First-principles data

compound	symmetry	system	functional	remark	result	lab value
Sr₅Pd₂Ag	#69	neutral native Sr interstitial (Srᵢ), 32-atom supercell, referenced to the pure elements	optB88-vdW	doubtful: it includes the strain energy of another functional's geometry	formation energy 2.45 eV	-
Cu₂ZnSnSSe₃	#1	Pb substitutional on Sn (PbSn), 1 of 4 replaced	GGA-PBEsol	-	calculated largest energy gap near the Fermi level 0.314 eV; calculated energy gap between occupied and unoccupied states 0.000 eV	Cu2ZnSn(S0.25Se0.75)4 (alloy, kesterite, I-4): optical gap 1.1 eV (film, solar cell absorber, S/(S+Se) ratio by EDS, external quantum efficiency)